Simulation summary

Within AM05, TiSiC2 in P63mc is found to have an energy of formation of -0.07 eV per atom.
Within PET-MAD-S 1.6 (machine-learned potential), InAl5As6 in Pmm2 is found to have an energy of formation of -0.57 eV per atom.
Within DFT (LDA), BaSrZrNbO6 in F-43m (remark: doubtful: it includes the strain energy of another functional's geometry) is found to have an energy of formation of -3.42 eV per atom.
SrZn2Sb2 in P-4m2 was studied in MACE-MPA-0 (machine-learned potential), where its energy of formation equals -0.20 eV per atom.
pyrite-type RuS2 was studied in SevenNet-l3i5 (machine-learned potential), where its energy of formation equals -0.54 eV per atom. When it is measured, the formation enthalpy is -205.9 kJ/mol, or -0.7113 eV/atom (cubic, 298 K).
Within DFT-PBEsol, trigonal LiNbO3 (remark: doubtful: it includes the strain energy of another functional's geometry) is found to have an energy of formation of -2.65 eV per atom. In experiments on LiNbO3 (R3c), the formation enthalpy is -1365.2 kJ/mol (hexagonal, 298 K).
Within PBE+rVV10L, ordered PbSe0.5Te0.5 in P3m1 is found to have an energy of formation of -0.31 eV per atom.
CaScSi in P4/nmm was studied in DFT-r2SCAN (remark: doubtful: it includes the strain energy of another functional's geometry), where its energy of formation equals -0.56 eV per atom.